Simulation summary

Task: estimate the PBEsol result for CoAg [R-3m].
Answer: cell volume per atom 14 Å3/atom